{"formula": "Ag2Zn6Ga3", "sg": "P-1", "xc": "r²SCAN", "unscreened intraband plasma energy [eV]": 7.12, "minimum unscreened ħω_p over polarizations [eV]": 6.10, "lowest volume plasmon energy Ep [eV]": 12.39, "localized surface plasmon resonance quality factor −ε1/ε2 at 633 nm": 1.1, "fraction of incident sunlight absorbed by an opaque specimen [%]": 19, "visible transmittance T_vis at a film thickness of 10 nm [%]": 13}
{"formula": "Y3Zn3Al", "sg": "C2/m", "xc": "r²SCAN", "unscreened intraband plasma energy [eV]": 2.63, "minimum unscreened ħω_p over polarizations [eV]": 2.13, "lowest volume plasmon energy Ep [eV]": 12.90, "localized surface plasmon resonance quality factor −ε1/ε2 at 633 nm": 0.54, "fraction of incident sunlight absorbed by an opaque specimen [%]": 40, "visible transmittance T_vis at a film thickness of 10 nm [%]": 39}
{"formula": "TiTa4Mo", "sg": "C2/m", "xc": "r²SCAN", "unscreened intraband plasma energy [eV]": 6.05, "minimum unscreened ħω_p over polarizations [eV]": 5.27, "lowest volume plasmon energy Ep [eV]": 21.37, "localized surface plasmon resonance quality factor −ε1/ε2 at 633 nm": 0.21, "fraction of incident sunlight absorbed by an opaque specimen [%]": 36, "visible transmittance T_vis at a film thickness of 10 nm [%]": 30}
{"formula": "Sr2Au6ZnSn", "sg": "C2/m", "xc": "r²SCAN", "unscreened intraband plasma energy [eV]": 4.07, "minimum unscreened ħω_p over polarizations [eV]": 2.94, "localized surface plasmon resonance quality factor −ε1/ε2 at 633 nm": 0.74, "fraction of incident sunlight absorbed by an opaque specimen [%]": 32, "visible transmittance T_vis at a film thickness of 10 nm [%]": 31, "width of the energy range where the principal components of Re ε differ in sign [eV]": 0.00}